First-principles data

Compound; Space group; System; Functional; Remark; Result
WCu; P4/nmm; +1.6% biaxial strain in the (100) plane; PET-MAD-S 1.6 (machine-learned potential); -; "strain energy 6.181 meV atom⁻¹; direction-averaged in-plane stress σ_ip (positive for tension) 4.289 GPa"
alpha-Si3N4; P31c; under biaxial strain of -1% in the (0001) plane; PBE; doubtful; "directional harmonic mean hole mass ⟨1/m_h*⟩⁻¹ 1.473 m₀; strain energy 3.280 meV atom⁻¹"
HfZrC2; P4/mmm; -; PBE; -; average volume per atom 12.8 Å³/atom
L12 Pt3Zn; -; uniaxial strain ∥ [001]: +2%; AM05; -; D(E) averaged from about 0.2 eV below to about 0.2 eV above E_F 0.903 states/eV per atom